{"compound": "Zr₆N₂O", "space_group": "Pnnm", "system": "neutral B in an interstitial position, 36-atom cell, from the pure elements", "method": "r2SCAN+D3(BJ)-ATM", "remark": "doubtful: it includes the strain energy of another functional's geometry", "defect formation enthalpy ΔHf [eV]": -0.72}
{"compound": "Rb2PdH4", "space_group": "P42/mnm", "system": "(100) surface, 14.5 Å film", "method": "BEEF-vdW", "calculated direct gap Eg,dir [eV]": 2.723}
{"compound": "ordered In₀.₂₅Al₀.₇₅As₀.₇₅Sb₀.₂₅(010) surface", "space_group": "Cm", "system": "4.2 Å film", "method": "LDA", "remark": "doubtful: it includes the strain energy of another functional's geometry", "surface energy γ [J/m²]": 0.64}
{"compound": "Ti₃RhPt₂(110) surface", "space_group": "P4/mmm", "system": "8.0 Å film", "method": "HISS", "calculated bandgap energy [eV]": 0.00}
{"compound": "Y₂Ni₄CuAs₃", "space_group": "P4̄m2", "system": "neutral native Y interstitial, 30-atom cell", "method": "r2SCAN+rVV10", "electronic density of states near the Fermi level (within about 0.4 eV) [states/eV per atom]": 0.466}
{"compound": "RhPd₅", "space_group": "P4/mmm", "method": "TASK", "calculated bandgap energy [eV]": 0.00}
{"compound": "CsY2TlSe4", "space_group": "P-6m2", "system": "(11-20) surface, 6.2 Å film", "method": "HSE06", "calculated bandgap energy [eV]": 2.33}
{"compound": "Ti₆Al₂O", "system": "(0001) thin film, about 9 Å thick (on the ordered crystal's own axes), with Hf for the outermost Ti", "method": "TASK", "electronic density of states near the Fermi level (within about 0.2 eV) [states/eV per atom]": 0.865}
{"compound": "Na3InP2O8", "space_group": "C2/m", "system": "neutral O vacancy (site 1 of 3), 42-atom cell", "method": "HSE06", "calculated maximum bandgap in the neighbourhood of the Fermi energy [eV]": 4.431, "calculated occupied-unoccupied gap [eV]": 4.431}
{"compound": "Ga₆PAs₅", "space_group": "P31m", "method": "HSE06", "calculated maximum bandgap in the neighbourhood of the Fermi energy [eV]": 1.539, "calculated occupied-unoccupied gap [eV]": 1.539}
{"compound": "YPt₂Ni₃", "space_group": "P6/mmm", "method": "PBEsol", "remark": "doubtful", "spin polarisation near the Fermi level [%]": -8.52, "highest spin moment of any atom [μB]": 0.162}
{"compound": "WPt₂Ni₂", "space_group": "C2/m", "system": "neutral missing Ni atom, 30-atom cell", "method": "r²SCAN", "average displacement of first-nearest-neighbor atoms away from the defect site [Å]": -0.018, "displacement d_max of the most displaced host atom [Å]": 0.089}
{"compound": "Ta₂WSe₄Te₂", "space_group": "P3m1", "system": "P-for-Te substitution (site 1 of 2), 1 in 8", "method": "HISS", "remark": "doubtful: the cells may differ in a second way, such as a distortion that only some of them made, so their differences needn't come from the stated change", "electronic density of states near the Fermi level (within about 0.4 eV) [states/eV per atom]": 0.336}
{"compound": "Sc₄HfN₅", "space_group": "Immm", "method": "PET-OMAD-S (machine-learned potential)", "minimum optical phonon frequency ω_min at the Γ point (imaginary modes negative) [cm-1]": 136.7}
{"compound": "La2Ir3AgGa4", "space_group": "P-4m2", "system": "neutral Ir vacancy (5-fold site), 30-atom cell, from the pure elements", "method": "PBEsol", "defect formation enthalpy ΔHf [eV]": 1.22}
{"compound": "ReFeP", "system": "(010) thin film, about 8 Å thick", "method": "PBEsol+DMFT", "largest lasting magnetic moment of any d shell in the paramagnetic regime [μB]": 1.222, "largest instantaneous d-shell moment m_inst [μB]": 2.039, "quasi-particle mass in units of the bare band mass": 1.910}